DFT-HSE06 run on Ti4ZnCoN2 (Amm2) finished: E_f = -1.0 eV per atom